First-principles data

| Crystal | Symmetry | Case | Method | Result |
|---|---|---|---|---|
| rhombohedral Sr2Cd15Sn2 | R-3m | (10-10)-oriented surface | r²SCAN | γ_surf 0.6 J/m² |
| tetragonal YAgTe2 | P-421m | - | strained cells' stresses (r²SCAN+rVV10) | longitudinal elastic modulus (AMSET input) 78 GPa |